Computed values

Within DFT (r2SCAN), Mg3RhPd (space group Cmcm) is found to have a formation energy of -0.54 eV/atom.